Calculated properties

crystal	method	remark	energy change on moving from the terrace to the foot of the step [eV]
isolated Au adatom at the B-type step (triangular microfacet) on Pd(111)	r²SCAN+rVV10	the slab's magnetism may be an artefact	-0.764
single Ta adatom at a close-packed step on the Rh(100) surface	DFT (PBEsol)	-	-0.476
isolated Hf adatom at the B-type step (triangular microfacet) on Cu(111)	DFT (PBEsol)	the adatom is metastable, as it's lower once it enters or rearranges the surface	-1.161